Computed values

With DFT-PBEsol, we obtain for Zr8Pt2InGa5 (space group I4/mmm) a formation enthalpy of -0.65 eV atom⁻¹. Calculations on a niobium substitutional on germanium in zinc metagermanate ilmenite (1 of 8 replaced) with DFT-r2SCAN yield an a of 5.020 Å, a lattice parameter c of 13.84 Å, a mean dopant-site bond length (CN = 6) of 2.040 Å and a relative variation of the volume per atom of 2.056 %. Calculations on tetragonal PdCuGa (100) (space group I4mm, tetragonal) (6.2-Å-thick slab) with BEEF-vdW (remark: doubtful: it includes the strain energy of another functional's geometry) yield a surface energy γ of 1.19 J/m². With DFT-r2SCAN, we obtain for O substituting for N (site 3 of 4) in Hf3Ti3C2N4 (space group P4mm) (1 in 16) a density of states within about 0.4 eV of the Fermi energy of 0.274 states/eV per atom.